compound  symmetry  case  theory  remark  result
Ca9Sn3O2  P-3m1  (01-12) slab  r²SCAN  on (01−12), N next to Ca, H to O  r²SCAN co-adsorption energy of adjacent NH3 fragments -0.63 eV
MgCd3S4  P-43m  -  r²SCAN  -  crystal density 4.12 g/cc; energy relative to the most stable decomposition products 11 meV per atom; cohesive energy per atom 3.11 eV atom⁻¹
Ca2Ti3O8  C2/m  interstitial Li  r²SCAN  -  volume change on inserting one Li atom 5.0 Å3; change in total magnetic moment of the cell on adding one Li atom 0.00 μB
U2Al  P6/mmm  -  r²SCAN  -  current spin polarization P (majority minus minority) 0.00 %; lowest Drude plasma frequency in any crystal direction 4.37 eV; maximum plasma frequency over all directions 5.31 eV; ρλ product 8.5 10⁻¹⁶ Ω m²; ρ_0λ along the optimal transport axis 5.3 10⁻¹⁶ Ω m²; highest ρλ among the transport axes 12.0 10⁻¹⁶ Ω m²